Computed values

Crystal; Case; Theory; Remark; Activation energy for reaction out of the adsorbed state from the Arrhenius equation at 250 °C [eV]; Base-10 logarithm of the unimolecular rate constant from the adsorbed state in s⁻¹ at 250 °C
clean amorphous HfO₂; reaction Ru(tmm)(CO)3 → Ru(tmm)(CO)2* + CO (Ru(tmm)(CO)3 = tricarbonyl(trimethylenemethane)ruthenium), 1.19 nm² periodic slab, gas held at 10 Pa; transition-state theory on ωB97M-V//r2SCAN+rVV10; "r2SCAN+rVV10 missed its lab check on sticking probabilities; one patch of a glass that a learned potential made; the adsorbed molecule has a nearly broken bond"; 1.32; 1.0